Simulation summary

r2SCAN+rVV10 with HSE06 band edges run on rhombohedral K3Au3Sb2 in R-3m, rhombohedral, Co substitutional on Au finished: E(+/0) - E_VBM = 0.34 eV, E_CBM - E(+/0) = 1.05 eV
DFT (r2SCAN) run on Rh0.508Co0.492 in Fm-3m, cubic, disordered solid solution finished: mixing energy = 43.5 meV/atom, ΔH_mix/[x(1 − x)] = 0.174 eV per shared site, spin magnetisation per atom = 1.37 μB/atom, density ρ = 10.67 g cm⁻³, departure of the cell volume from Vegard's law (positive if larger) = 3.3 %
DFT (r2SCAN) run on (1 0 0) orthorhombic Ir2Si surface in Pnma, orthorhombic, outermost layer Si, subsurface Ir finished: surface energy = 2.55 J m⁻²
r2SCAN with HSE06 band edges run on AgMgInF6 in P42nm, Sn on In's site, in the growth that favours it most (remark: further charges may be stable) finished: ΔE_f(q = -1) with the Fermi energy at the VBM = 4.46 eV
r2SCAN+U run on (0 0 1) monoclinic NiSn(SO4)2 surface in C2/m, monoclinic, outermost layer a half layer of Sn, subsurface O finished: local magnetic moment of the topmost Ni atoms = 1.73 Bohr magnetons
DFT (r2SCAN) run on SrAl2O4 in P21, (001) surface, ending in O over Al, from the bulk band edges finished: ionization energy = 7.77 eV
hybrid DFT (HSE06) run on monoclinic TaOI2 in C2/m, monoclinic, N substitutional on O finished: E(0/-) - E_VBM = 0.58 eV, E_CBM - E(0/-) = 1.10 eV
hybrid DFT (HSE06) run on (1 1 0) cubic MgZn3S4 surface in P-43m, cubic, outermost layer Zn2S2, subsurface MgZnS2, from the bulk band edges finished: electron affinity (EA) = 3.50 eV
r2SCAN with HSE06 band edges run on tetragonal InPS4 in I-4, tetragonal, S vacancy, in the growth environment that most promotes this defect (remark: further charges may be stable) finished: formation energy for E_F in the middle of the band gap = 1.48 eV
hybrid DFT (HSE06) run on (0 0 1) tetragonal SiTe2 surface in I-42d, tetragonal, outermost layer a half layer of Te, subsurface Si, from the bulk band edges finished: ionization energy = 6.07 eV
r2SCAN+rVV10 with HSE06 band edges run on zinc-blende GaSb in F-43m, cubic, Ga vacancy, in the growth environment that most promotes this defect (remark: further charges may be stable) finished: ΔE_f(q = +1) with the Fermi energy at the VBM = 2.48 eV, ΔE_f(q = -2) with the Fermi energy at the VBM = 2.72 eV, ΔE_f(q = -3) with the Fermi energy at the VBM = 2.86 eV
hybrid DFT (HSE06) run on Li3BN2 in P21/c, interstitial N finished: E(+/0) - E_VBM = 0.49 eV, E_CBM - E(+/0) = 4.21 eV, E(0/-) - E_VBM = 2.31 eV, E_CBM - E(0/-) = 2.39 eV, E(-/3-) - E_VBM = 3.03 eV, E_CBM - E(-/3-) = 1.67 eV
r2SCAN with HSE06 band edges run on Pb3GeO5 in P21, Bi on Pb's site, site 2a at 0.48 0.25 0.05 finished: E(+/0) - E_VBM = 2.87 eV, E_CBM - E(+/0) = 0.44 eV
DFT (r2SCAN) run on (10-11) hexagonal YNi5 surface in P6/mmm, hexagonal, outermost layer a half layer of Ni, subsurface Ni and YNi2 finished: surface energy = 2.21 J m⁻²
r2SCAN with HSE06 band edges run on orthorhombic TlAlSiO4 in Pnma, orthorhombic, Eu substitutional on Tl, in the growth environment that most promotes this defect (remark: further charges may be stable) finished: formation energy for E_F in the middle of the band gap = -0.24 eV
hybrid DFT (HSE06) run on (0 0 1) barite-type PbSO4 surface, outermost layer O, subsurface O and Pb, from the bulk band edges finished: ionization energy = 8.40 eV
r2SCAN+rVV10 run on 2H-MoS2 in P63/mmc, (0001) surface, ending in S over Mo finished: cleavage energy = 22.7 meV/Å^2, azimuthally averaged tensile surface stress = 0.1 N/m
r2SCAN with HSE06 band edges run on monoclinic IrSbP in P21/c, monoclinic, H interstitial finished: zero-phonon line for hole capture in charge state -1 = 0.90 eV, Franck–Condon relaxation energy on hole trapping by the -1 charge state = 0.54 eV, mean phonon energy of the q → q + 1 hole-capture transition with q = -1 = 27 meV, Huang–Rhys factor (lower bound) for hole capture in the -1 charge state = 19.6, classical hole capture barrier (q = -1) = 0.06 eV
DFT (r2SCAN) run on (0001) hexagonal ZrMn6Sn6 surface in P6/mmm, hexagonal, outermost layer a half layer of Sn, subsurface Sn finished: local magnetic moment of the topmost Mn atoms = 3.87 Bohr magnetons
r2SCAN with HSE06 band edges run on NASICON-type RbSn2(PO4)3, Sn interstitial, in the growth environment that most promotes this defect (remark: further charges may be stable) finished: formation energy for E_F in the middle of the band gap = 1.91 eV
DFT (r2SCAN) run on Ge-I, complex of a B substitutional and a Bi substitutional finished: ΔE relative to the closest pair (lowest found, q = 0, d = 4.01 Å) = 0.13 eV, ΔE relative to the closest pair (lowest found, q = 0, d = 4.71 Å) = 0.22 eV, ΔE relative to the closest pair (lowest found, q = 0, d = 5.68 Å) = 0.23 eV
hybrid DFT (HSE06) run on monoclinic LiHo3Ge2O8F2 in C2/c, monoclinic, Mg substitutional on Li (remark: 4f levels left out) finished: E(+/-) - E_VBM = 5.03 eV, E_CBM - E(+/-) = 1.15 eV
r2SCAN+rVV10 with HSE06 band edges run on tetragonal Ga2GeTe in I-42d, tetragonal, F substitutional on Te, in the growth environment that most promotes this defect finished: formation energy for E_F in the middle of the band gap = 2.01 eV
r2SCAN+rVV10 run on tetragonal GaBi in P4/nmm, tetragonal finished: NN Ga–Bi separation = 2.87 Å